r2SCAN gives Mg2O in P-3m1 an energy above competing phases of 34 meV/atom and a states at Fermi level of 0.14 per eV per atom.